First-principles data

| formula | system | theory | pairing energy for (Mg_Hf–Zr_Hf) (q = 0) formed from Mg_Hf (q = 0) + Zr_Hf (q = 0) (energy cost of separating the pair) [eV] | pairing energy for (Mg_Hf–Zr_Hf) (q = -2) formed from Mg_Hf (q = -2) + Zr_Hf (q = 0) (energy cost of separating the pair) [eV] |
|---|---|---|---|---|
| monoclinic HfO2 | Mg-on-Hf substitution adjacent to a Zr-on-Hf substitution | HSE06 hybrid DFT | 0.03 | 0.06 |